excess nitrogen atom in a-Ti35Al15N50, averaged over cells / r2SCAN on a learned potential's geometries (remark: an unconverged hop may be higher; exchange with the host's own atoms wasn't searched, and may be easier; a learned potential made the glass) / mean hop length along the easiest endless path: 1.5 Å